1. LaZnSn (P63/mmc, No. 194): PBEsol density 7.06 g/cc, total density of states (TDOS) at EF 0.84 per eV per atom
2. TlCu3Se2 (C2/m, No. 12): r2SCAN+rVV10 density 7.99 g/cc, ΔE vs. competing phases 24 meV atom⁻¹, cohesive energy Ec 3.59 eV atom⁻¹
3. ScIr4In4 (R-3m, No. 166): r2SCAN density 12.93 g/cc, total density of states (TDOS) at EF 0.502 per eV per atom
4. Ta3N4H (P-3m1, No. 164), treated as non-magnetic: r2SCAN+rVV10 density 12.20 g/cc, cohesive energy Ec 6.76 eV atom⁻¹, total density of states (TDOS) at EF 0.315 per eV per atom
5. CeNi2Si2 (I4/mmm, No. 139): r2SCAN density 6.78 g/cc, ΔE vs. competing phases 15 meV atom⁻¹, cohesive energy Ec 5.33 eV atom⁻¹, total density of states (TDOS) at EF 0.74 per eV per atom
6. Ag2Cu2O3 (I41/amd): r2SCAN density 7.03 g/cc, ΔE vs. competing phases 8 meV atom⁻¹, cohesive energy Ec 3.66 eV atom⁻¹
7. Rb3Au7 (Cmmm, No. 65): PBE density 9.48 g/cc, ΔE vs. competing phases -26 meV atom⁻¹, cohesive energy Ec 2.65 eV atom⁻¹, total density of states (TDOS) at EF 0.23 per eV per atom
8. Sr2PCl (I41/amd, No. 141): r2SCAN+rVV10 density 3.44 g/cc, cohesive energy Ec 4.18 eV atom⁻¹